DFT results

| Crystal | Symmetry | Case | Method | Result |
|---|---|---|---|---|
| Ca3AlSb3 | Pnma | - | AMSET without the carriers' screening of phonons (r²SCAN's bands fitted to HSE06's, with spin-orbit coupling) | share of polar phonons in the pure crystal's scattering of holes at 900 K 97 %; ratio of the best axis's peak power factor with holes at 900 K by AMSET to the worst axis's at that doping 5.4; peak power factor with holes at 900 K by AMSET along the best axis 10.3 μW/(cm K²); conductivity with 10¹⁹ holes per cm³ at 900 K by AMSET 27 S/cm; mobility with 10¹⁹ holes per cm³ at 900 K by AMSET 17 cm²/(V s) |
| hexagonal Na$_3$HTe | P6$_3$/mmc, hexagonal | - | AMSET without the carriers' screening of phonons (r²SCAN's bands fitted to HSE06's, with spin-orbit coupling) | share of polar phonons in the pure crystal's scattering of holes at 900 K 95 %; ratio of the best axis's peak power factor with holes at 900 K by AMSET to the worst axis's at that doping 1.0; peak power factor with holes at 900 K by AMSET along the best axis 4.2 μW/(cm K²); conductivity with 10¹⁹ holes per cm³ at 900 K by AMSET 1 S/cm; mobility with 10¹⁹ holes per cm³ at 900 K by AMSET 0.0 cm²/(V s) |
| orthorhombic YPS | Pnma, orthorhombic | - | AMSET without the carriers' screening of phonons (r²SCAN's bands fitted to HSE06's, with spin-orbit coupling) | share of polar phonons in the pure crystal's scattering of holes at 900 K 87 %; ratio of the best axis's peak power factor with holes at 900 K by AMSET to the worst axis's at that doping 5.8; peak power factor with holes at 900 K by AMSET along the best axis 17.1 μW/(cm K²); conductivity with 10¹⁹ holes per cm³ at 900 K by AMSET 6 S/cm; mobility with 10¹⁹ holes per cm³ at 900 K by AMSET 3 cm²/(V s) |
| monoclinic Cu$_2$SiTe$_3$ | Cc, monoclinic | temperature: 900, bands: hse06, carriers: holes, doping: 19 | AMSET without the carriers' screening of phonons (r²SCAN's bands fitted to HSE06's, with spin-orbit coupling) | share of polar phonons in the pure crystal's scattering of holes at 900 K 79 %; rate at which polar phonons scatter holes in the pure crystal at 900 K 23.7 per ps; conductivity with 10¹⁹ holes per cm³ at 900 K by AMSET 130 S/cm; Seebeck coefficient with 10¹⁹ holes per cm³ at 900 K by AMSET 391 μV/K |